ordered Mg0.8Hg0.2S (I4/m), (100) slab by r2SCAN+rVV10 -> E_surf 0.68 J m⁻²
Li3SbO6H6Cl2 (R-3m), (11-20) slab by r2SCAN+rVV10 -> E_surf 0.47 J m⁻²
PaNi5 (P6/mmm), (21-31) surface by r2SCAN -> E_surf 2.22 J m⁻²
trimolybdenum phosphide (I-42m), (110) slab by r2SCAN+rVV10 -> E_surf 2.14 J m⁻²
V9Cu15O32 (C2/m), (001) slab by r2SCAN -> E_surf 0.49 J m⁻²
Ba4CeMn3P8O32 (C2/m), (10-1) slab by r2SCAN -> E_surf 0.72 J m⁻²
Ca2PbZrO6 (P21/c), (010) surface by r2SCAN -> E_surf 1.19 J m⁻²
TcMo3Sc17O36 (P1), (101) slab by r2SCAN -> E_surf 1.33 J m⁻²
Ca2SrN2 (C2/m), (10-1) slab by r2SCAN -> E_surf 0.69 J m⁻²
Cu3B2O6 (Cmmm), (010) slab by r2SCAN+U+rVV10 -> E_surf 0.88 J m⁻²
MoIn23As7Te24Se (Cm), (001) slab by r2SCAN+rVV10 -> E_surf 0.39 J m⁻²
InLa3O6 (R-3), (11-23) slab by r2SCAN -> E_surf 0.96 J m⁻²
Sc2Mg7 (R3m), (02-21) surface by r2SCAN -> E_surf 0.93 J m⁻²
SnBeMg15Si15As24P8 (P1), (110) slab by r2SCAN -> E_surf 0.77 J m⁻²
trimagnesium phosphate (P21/c), (010) slab by r2SCAN -> E_surf 0.92 J m⁻²
Sm4RhSn4 (C2/m), (20-3) surface by r2SCAN -> E_surf 0.89 J m⁻²
MgS (Cm), (001) surface by r2SCAN (remark: may be polar) -> E_surf 0.56 J m⁻²
SnZn15S16 (I-43m), (211) slab by r2SCAN (remark: may be polar) -> E_surf 0.59 J m⁻²
Sn3Cu2Mn2 (Pnma), (100) slab by r2SCAN -> E_surf 0.93 J m⁻²
Au2Y3TbAs4 (P63/mmc), (10-13) slab by r2SCAN -> E_surf 1.14 J m⁻²
Zr12Cu5N18 (P-62m), (10-10) slab by r2SCAN -> E_surf 1.71 J m⁻²
Ag5Ba6 (Immm), (121) slab by r2SCAN -> E_surf 0.43 J m⁻²
Re3Mo4Ta3Li4N16 (Amm2), (211) slab by r2SCAN (remark: may be polar) -> E_surf 2.16 J m⁻²
α-quartz-type gallium orthoarsenate (P3121), (10-11) slab by r2SCAN -> E_surf 0.95 J m⁻²
Mn2Ni3Ga (P63/mmc), (10-10) surface by r2SCAN -> E_surf 2.02 J m⁻²
WSi (P4/nmm), (110) slab by r2SCAN -> E_surf 2.47 J m⁻²
Al4ZrC4 (P-3m1), (0001) slab by r2SCAN -> E_surf 1.20 J m⁻²
KCu5Si3 (Cmcm), (001) surface by r2SCAN -> E_surf 0.81 J m⁻²
ZrCr4N5 (C2/m), (31-2) slab by r2SCAN -> E_surf 1.36 J m⁻²
TiGeSi10N16 (Pm), (20-3) slab by r2SCAN (remark: may be polar) -> E_surf 2.27 J m⁻²
HfZrSe2S2 (P3m1), (10-16) surface by r2SCAN+rVV10 -> E_surf 0.52 J m⁻²
Cd2Ag2P3S9 (C2), (001) slab by r2SCAN -> E_surf 0.04 J m⁻²